{"formula": "wurtzite-stannite CZGS", "case": "P_S (site 1 of 3), 1 in 16", "xc": "PET-OMat-S (machine-learned potential)", "energy of substitution [eV]": 1.0}